Calculated properties

rev-vdW-DF2//r²SCAN+rVV10 predicts that a full inhibitor layer of butanethiol (bound by BuSH + OH* → C4H9S* + H2O) on amorphous HfO2 film surface with an areal OH density of 6.7/nm² (surface cell area 1.19 nm², 3.3 molecules nm⁻²) (remark: r2SCAN+rVV10 missed its lab check on layers' densities and losses; one patch of a glass that a learned potential made) has a mean energy of reaction per molecule of -0.11 eV and a ΔE_r of re-attaching the weakest-held molecule of -0.12 eV. HSE06-D3(BJ)//r²SCAN+rVV10 predicts that a full inhibitor layer of butanal (bound by butanal + H* → C4H9O*) on β-Si3N4(0001) surface with OH and NH densities of 6.0 and 6.0 nm⁻², respectively (surface cell area 1.50 nm², 6.0 molecules nm⁻²) (remark: r2SCAN+rVV10 missed its lab check on layers' densities and losses; the slab has a lower form; this layer may not form) has a mean energy of reaction per molecule of -0.68 eV and a ΔE_r of re-attaching the weakest-held molecule of -0.33 eV. optB88-vdW//r²SCAN+rVV10 gives a full inhibitor layer of butanethiol (bound by BuSH → C4H9S* + H*) on bare TiC(100) (1.21 nm² cell, 2.5 molecules per nm²) (remark: r2SCAN+rVV10 missed its lab check on layers' densities and losses) a mean energy of reaction per molecule of -1.35 eV and a ΔE_r of re-attaching the weakest-held molecule of -1.20 eV. RPBE//r²SCAN+rVV10 predicts that a full inhibitor layer of HCOOH (bound by HCOOH → CHO2* + ½ H2) on bare tungsten(110) (surface cell area 1.48 nm², 7.4 molecules nm⁻²) (remark: r2SCAN+rVV10 missed its lab check on layers' densities and losses; its electronic state is in doubt; the full layer is bonded otherwise than a lone molecule) has a mean energy of reaction per molecule of -1.08 eV and a ΔE_r of re-attaching the weakest-held molecule of -0.12 eV. r²SCAN+rVV10 predicts that a full inhibitor layer of acetone (bound by acetone → C3H5O* + ½ H2) on bare copper(111) (surface cell area 1.48 nm², 4.7 molecules nm⁻²) (remark: this method missed its lab check on layers' densities and losses; the full layer is unfavourable at 200 °C and 100 Pa) has a mean energy of reaction per molecule of -0.20 eV and a ΔE_r of re-attaching the weakest-held molecule of -0.14 eV. rev-vdW-DF2//r²SCAN+rVV10 gives a full inhibitor layer of methoxytrimethylsilane (bound by SiMe3(OMe) + H* → SiC3H9* + CH4O) on amorphous SiO2 with 4.1 OH per nm² (1.45 nm² cell, 2.8 molecules per nm²) (remark: r2SCAN+rVV10 missed its lab check on layers' densities and losses; one patch of a glass that a learned potential made; the slab has a lower form; this layer may not form) a mean energy of reaction per molecule of -0.28 eV and a ΔE_r of re-attaching the weakest-held molecule of -0.02 eV. optB88-vdW//r²SCAN+rVV10 predicts that a full inhibitor layer of CF3C2H4SH (bound by CF3C2H4SH → C3H4SF3* + ½ H2) on bare ruthenium(0001) (surface cell area 1.57 nm², 5.7 molecules nm⁻²) (remark: r2SCAN+rVV10 missed its lab check on layers' densities and losses) has a mean energy of reaction per molecule of -2.14 eV and a ΔE_r of re-attaching the weakest-held molecule of -1.92 eV. r²SCAN+rVV10 predicts that a full inhibitor layer of butanethiol (bound by BuSH + OH* → C4H9S* + H2O) on wurtzite CoO(0001) with 5.7 bridging OH per nm² (a model of cobalt's native oxide) (1.40 nm² cell, 5.7 molecules per nm²) (remark: this method missed its lab check on layers' densities and losses) has a mean energy of reaction per molecule of -0.83 eV and a ΔE_r of re-attaching the weakest-held molecule of -0.90 eV.